Computed values

molybdenum (Mo) in Im-3m, #229, Ti_Mo-H_i pair, 108-site supercell, 2.81 Å apart, sharing 2 host neighbours, H beside 4 Mo by DFT-r2SCAN → shortest H-Mo distance 1.82 Å